gas-phase dissociative ionization e⁻ + GaCl(NEtMe) → GaCl + NEtMe⁺ (rearranged) + 2 e⁻ by ωB97M-V//ωB97X-D3(BJ) (remark: not checked against measurements) => 0 K thermochemical threshold energy 5.92 eV
gas-phase EI fragmentation NbF2Cl2 + e⁻ → [NbF2Cl]⁺ + Cl + 2e⁻ by PBE0-D3(BJ)//ωB97X-D3(BJ) (remark: not checked against measurements) => 0 K thermochemical threshold energy 12.43 eV
gas-phase dissociative ionization e⁻ + YCp → Y⁺ + Cp + 2 e⁻ by ωB97M-V//ωB97X-D3(BJ) (remark: not checked against measurements; a ground state's spin is unsure; spin-contaminated) => 0 K thermochemical threshold energy 10.22 eV
dipolar dissociation (DD) channel e⁻ + BCl3(PH3) → Cl⁻ + [BCl2(PH3)]⁺ + e⁻ (gas phase) by PBE0-D3(BJ)//ωB97X-D3(BJ) (remark: not checked against measurements) => 0 K thermochemical threshold energy 7.07 eV
the gas-phase dissociative electron attachment e⁻ + In(OH2) → In⁻ + H2O by r2SCAN-D4//ωB97X-D3(BJ) (remark: not checked against measurements; an atom's spin-orbit lowering may be too small) => 0 K thermochemical threshold energy -0.29 eV
AlH2⁻ formation by dissociative electron capture in gaseous AlH2(vinyl) with loss of a C2H3 radical by B2GP-PLYP-D3(BJ)//ωB97X-D3(BJ) (remark: not checked against measurements) => 0 K thermochemical threshold energy 2.96 eV
gas-phase dissociative electron attachment e⁻ + Mo(NtBu)2H2 → Mo(NtBu)H2 + NtBu⁻ by B2GP-PLYP-D3(BJ)//ωB97X-D3(BJ) (remark: not checked against measurements; the double hybrid and the other functionals disagree) => 0 K thermochemical threshold energy 5.47 eV
the gas-phase ion-pair formation e⁻ + ZrCl(OMe) → Zr(OMe)⁺ + Cl⁻ + e⁻ by B2GP-PLYP-D3(BJ)//ωB97X-D3(BJ) (remark: not checked against measurements; a ground state's spin is unsure) => 0 K thermochemical threshold energy 7.58 eV
gas-phase DEA reaction HNiPr2 + e⁻ → (CH3)2CHNHC(CH3)2⁻ + H, parent molecule: diisopropylamine by PBE0-D3(BJ)//ωB97X-D3(BJ) (remark: not checked against measurements) => 0 K thermochemical threshold energy 3.86 eV
gas-phase DEA reaction BH2I + e⁻ → BH2⁻ + I by PBE0-D3(BJ)//ωB97X-D3(BJ) (remark: not checked against measurements; a ground state's spin is unsure) => 0 K thermochemical threshold energy 3.32 eV
gas-phase reaction e + GeI → Ge⁺ + I + 2e by ωB97M-V//ωB97X-D3(BJ) (remark: not checked against measurements) => 0 K thermochemical threshold energy 10.43 eV
gas-phase dissociative electron attachment e⁻ + Ru(CO)3(PMe3) → Ru(CO)2(PMe3)⁻ + CO by ωB97M-V//ωB97X-D3(BJ) (remark: not checked against measurements) => 0 K thermochemical threshold energy 0.86 eV
gas-phase DEA reaction SiFClBr2 + e⁻ → SiFBr2⁻ + Cl by B2GP-PLYP-D3(BJ)//ωB97X-D3(BJ) (remark: not checked against measurements) => 0 K thermochemical threshold energy 1.70 eV
gas-phase DEA reaction ZnFCl + e⁻ → ZnF⁻ + Cl by CCSD(T)//ωB97X-D3(BJ) (remark: not checked against measurements) => 0 K thermochemical threshold energy 2.50 eV
gas-phase dissociative electron attachment e⁻ + Et2S → CH3CH2SCH2CH2 + H⁻, parent molecule: diethyl sulfide by r2SCAN-D4//ωB97X-D3(BJ) (remark: not checked against measurements) => 0 K thermochemical threshold energy 3.34 eV
gas-phase dissociative electron attachment e⁻ + ZnMeCl → ZnCl⁻ + CH3 by ωB97M-V//ωB97X-D3(BJ) (remark: not checked against measurements) => 0 K thermochemical threshold energy 1.07 eV
dissociative electron attachment to gas-phase Mo(CO)(PH3) producing Mo(PH3)⁻ and CO by PBE0-D3(BJ)//ωB97X-D3(BJ) (remark: not checked against measurements; a ground state's spin is unsure; the neutral has a lower form) => 0 K thermochemical threshold energy 1.28 eV
gas-phase dissociative electron attachment e⁻ + GaMe2(OMe) → GaMe2 + OCH3⁻ by ωB97M-V//ωB97X-D3(BJ) (remark: not checked against measurements) => 0 K thermochemical threshold energy 2.56 eV
gas-phase dissociative ionization e⁻ + TeHPh → TeH⁺ + Ph + 2 e⁻ by PBE0-D3(BJ)//ωB97X-D3(BJ) (remark: not checked against measurements) => 0 K thermochemical threshold energy 11.69 eV
the gas-phase dissociative electron attachment e⁻ + AlMe2(CH2SiMe3) → AlMe2 + CH2SiMe3⁻ by PBE0-D3(BJ)//ωB97X-D3(BJ) (remark: not checked against measurements) => 0 K thermochemical threshold energy 2.74 eV
gas-phase EI fragmentation ZrOF + e⁻ → [ZrO]⁺ + F + 2e⁻ by B2GP-PLYP-D3(BJ)//ωB97X-D3(BJ) (remark: not checked against measurements) => 0 K thermochemical threshold energy 13.07 eV
reaction In(OSiH3)(g) + e⁻ → In⁺(g) + SiH3O⁻(g) + e⁻ by ωB97M-V//ωB97X-D3(BJ) (remark: not checked against measurements) => 0 K thermochemical threshold energy 6.98 eV
reaction Bi(SH)3(g) + e⁻ → Bi(SH)2(g) + SH⁺(g) + 2e⁻ by r2SCAN-D4//ωB97X-D3(BJ) (remark: not checked against measurements) => 0 K thermochemical threshold energy 12.65 eV
F⁻ production by DEA to gas-phase InF3(C2H4) with InF2(C2H4) as the neutral fragment by PBE0-D3(BJ)//ωB97X-D3(BJ) (remark: not checked against measurements) => 0 K thermochemical threshold energy 1.27 eV
gas-phase dissociative electron attachment e⁻ + RuCpCl(CO) → RuCpCl⁻ + CO by r2SCAN-D4//ωB97X-D3(BJ) (remark: not checked against measurements; a ground state's spin is unsure) => 0 K thermochemical threshold energy 1.04 eV
gas-phase DEA reaction BF2I + e⁻ → BFI⁻ + F by PBE0-D3(BJ)//ωB97X-D3(BJ) (remark: not checked against measurements) => 0 K thermochemical threshold energy 5.16 eV
Br⁻ production by DEA to gas-phase PHBr with PH as the neutral fragment by r2SCAN-D4//ωB97X-D3(BJ) (remark: not checked against measurements) => 0 K thermochemical threshold energy -0.50 eV
the gas-phase dissociative ionization e⁻ + CoI(CO) → Co(CO)⁺ + I + 2 e⁻ by B2GP-PLYP-D3(BJ)//ωB97X-D3(BJ) (remark: not checked against measurements) => 0 K thermochemical threshold energy 10.38 eV
the gas-phase dissociative electron attachment e⁻ + CHF2 → CF2 + H⁻ by r2SCAN-D4//ωB97X-D3(BJ) (remark: not checked against measurements) => 0 K thermochemical threshold energy 2.28 eV
gas-phase DEA reaction WI6 + e⁻ → WI5⁻ + I by ωB97M-V//ωB97X-D3(BJ) (remark: not checked against measurements; far from the other functionals; the neutral has a lower form) => 0 K thermochemical threshold energy -3.78 eV
gas-phase EI fragmentation CFClBrI + e⁻ → [CFBrI]⁺ + Cl + 2e⁻ by ωB97M-V//ωB97X-D3(BJ) => 0 K thermochemical threshold energy 10.98 eV
reaction HfCl2(NH2)2(g) + e⁻ → HfCl2(NH2)⁺(g) + NH2(g) + 2e⁻ by r2SCAN-D4//ωB97X-D3(BJ) (remark: not checked against measurements) => 0 K thermochemical threshold energy 11.55 eV